DFT results

DFT-PBE gives GaAlNP (Pmm2, orthorhombic) (+1.5% uniaxial strain along [100]) a calculated bandgap of 0.00 eV.
PBEsol+D3(BJ) predicts that antifluorite Rb<sub>2</sub>S (at 1 GPa) has a calculated bandgap of 2.10 eV.
PBE+D3(BJ) gives AlB3As4 (P-6m2) a V/N of 20.3 Å³/atom.
SCAN predicts that Li<sub>2</sub>CoRhO<sub>4</sub> (C2/m, monoclinic) (-1.5% biaxial strain in the (100) plane) (remark: doubtful: it includes the strain energy of another functional's geometry) has an energy relative to the unstrained structure of -3.123 meV atom⁻¹.